Simulation summary

Cs2SeF2BrCl3 in Fmm2 was studied in PET-MAD-S 1.6 (machine-learned potential), where its maximum zone-centre vibrational frequency of the computational cell equals 433.4 cm^-1.